Task: estimate the r2SCAN, from the optical spectrum result for Li2PtIn (F-43m).
Answer: Drude plasma energy ħω_p 7.26 eV